Computed values

ScTaH2 (space group Pmmm), Bi substituting for Sc, under -0.75% of biaxial strain in the (001) plane ({001} on the underlying tetragonal axes), 12.5% Bi | optB88-vdW | density of states within about 0.4 eV of the Fermi level 0.413 states/eV per atom
TaMoSSe3 (space group P3m1), As substitutional on S, substituted fraction x = 1/4 | r2SCAN+D3(BJ) | density of states within about 0.4 eV of the Fermi level 0.343 states/eV per atom
Mg6SnAs (space group Amm2) | DFT-LDA | density of states within about 0.4 eV of the Fermi level 0.364 states/eV per atom
HfZrTiCN2 (space group Amm2) | DFT (PBEsol) (remark: doubtful: the k-mesh, or the interpolation on it, may be too coarse) | density of states within about 0.4 eV of the Fermi level 0.298 states/eV per atom